With HSE06 hybrid DFT, we obtain for Ag substituting for Hg (site 2 of 3) in Hg3Zn3S4Se2 in Cm (1 in 9) a calculated widest gap near the Fermi level of 1.133 eV and a calculated gap between filled and empty levels of 0.000 eV.

With HSE06 hybrid DFT, we obtain for Ga2B4As3Sb3 in P3m1 a calculated widest gap near the Fermi level of 0.916 eV and a calculated gap between filled and empty levels of 0.916 eV.

With HSE06 hybrid DFT, we obtain for a neutral Ba vacancy defect (v$_\text{Ba}$) (6-fold site) in Ba$_{4}$N$_{2}$HBr in R$\bar{3}$m (32-atom cell) a calculated widest gap near the Fermi level of 0.911 eV, a calculated gap between filled and empty levels of 0.427 eV, a net spin moment of the cell of 2 μB and a largest spin moment on one atom of 0.655 μB.

Calculations on In$_{5}$AlP$_{6}$ in Pmm2 with PBE0 yield a calculated widest gap near the Fermi level of 2.397 eV and a calculated gap between filled and empty levels of 2.397 eV.

Calculations on a neutral Ga vacancy defect (v$_\text{Ga}$) (site 4 of 4) in ordered In$_{0.5}$Ga$_{0.5}$P$_{0.75}$As$_{0.25}$ in P1 (32-atom cell) with HSE06 hybrid DFT (remark: doubtful: the moment doesn't fit the electron count, so bands are partly filled on this k-mesh) yield a calculated widest gap near the Fermi level of 0.326 eV, a calculated gap between filled and empty levels of 0.000 eV, a net spin moment of the cell of 1.5 μB and a largest spin moment on one atom of 0.424 μB.

Calculations on a neutral Cd-on-Hg antisite (site 1 of 2) in CdHgZnSe3 in P1 (24-atom cell) with HSE06 hybrid DFT yield a calculated widest gap near the Fermi level of 1.288 eV and a calculated gap between filled and empty levels of 1.288 eV.

Calculations on alpha-quartz SiO2 in P3221 with DFT-LDA yield a calculated widest gap near the Fermi level of 5.749 eV and a calculated gap between filled and empty levels of 5.749 eV. Experimentally, SiO2 (P3221) has a band gap of 8.9 eV (α-quartz).

Calculations on a substitutional Zn impurity at the Al site (Zn$_\text{Al}$) in InGa$_{3}$Al$_{2}$N$_{6}$ in C222 (1 in 4) with DFT (PBEsol) yield a calculated widest gap near the Fermi level of 1.535 eV and a calculated gap between filled and empty levels of 0.000 eV.

Calculations on a substitutional Br impurity at the Se site (Br$_\text{Se}$) (site 5 of 5) in ordered HfS$_{0.5}$Se$_{1.25}$Te$_{0.25}$ in Pm (1 in 10) with HSE06+D3(BJ) yield a calculated widest gap near the Fermi level of 0.529 eV and a calculated gap between filled and empty levels of 0.000 eV.

With DFT (PBEsol), we obtain for a substitutional Se impurity at the Po site (Se$_\text{Po}$) in Rb$_{3}$PoH in R$\bar{3}$m (1 in 7) a calculated widest gap near the Fermi level of 2.146 eV and a calculated gap between filled and empty levels of 2.146 eV.

Calculations on HfZrPtS6 in P3m1 with DD-RSH-CAM yield a calculated widest gap near the Fermi level of 1.284 eV and a calculated gap between filled and empty levels of 1.284 eV.

With r²SCANh, we obtain for a substitutional Hg impurity at the Li site (Hg$_\text{Li}$) (9-fold site) in hexagonal Li$_{3}$Sb in P6$_{3}$/mmc (4.17% Hg) a calculated widest gap near the Fermi level of 0.395 eV and a calculated gap between filled and empty levels of 0.000 eV. Experiment gives undoped Li3Sb (α, Na3As type, P63/mmc) a band gap of 1.0 eV (thermal gap, approximate).